First-principles data

a (0 0 1)-oriented AgBa2O4 surface in I4/mmm, #139 (12.9 Å film) was studied in SevenNet-l3i5 (machine-learned potential), where its surface formation energy equals 0.34 J m⁻².